formula	case	functional	result
α-alumina	substitutional zirconium impurity at the aluminum site (Zr_{Al}), defect charge of +1	PBEsol	distance from Zr to O (the 3 nearest O) 1.97 Å; stretching force constant between Zr and O (the 3 nearest O) 15.9 eV/Å²; distance from Zr to O (the 4th to 6th nearest O) 2.15 Å; stretching force constant between Zr and O (the 4th to 6th nearest O) 4.7 eV/Å²
monoclinic zirconia	-	PBEsol	distance from Zr to O (the 4th nearest O) 2.15 Å; stretching force constant between Zr and O (the 4th nearest O) 3.3 eV/Å²; distance from Zr to O (the 5th nearest O) 2.17 Å; stretching force constant between Zr and O (the 5th nearest O) 3.3 eV/Å²; distance from Zr to O (the 6th nearest O) 2.23 Å; stretching force constant between Zr and O (the 6th nearest O) 1.7 eV/Å²